{"compound": "ZnP2S6", "space_group": "C2/c", "method": "r2SCAN meta-GGA", "formation enthalpy [eV/atom]": -0.35}